| Formula | Space group | System | Theory | Median energy of optical excitations [eV] |
|---|---|---|---|---|
| KBaSb | #129 | - | r2SCAN | 3.314 |
| Sc3Rb2CuO6 | #12 | - | HSE06 | 9.908 |
| CaSn2S3 | #139 | - | r2SCANh | 2.854 |
| Rb2TiF6 | Fm-3m | on the lattice of Cs2TiF6 | r2SCAN | 11.97 |
| KSrSb | #129 | - | MVS | 4.079 |
| MgPb2S2Se | #139 | - | PBE0 | 4.901 |
| ordered K0.5Na0.5CsSe | #99 | - | HSE06+BSE | 4.035 |
| AlSb2O4Br | P4/mmm | - | HSE06+BSE | 5.759 |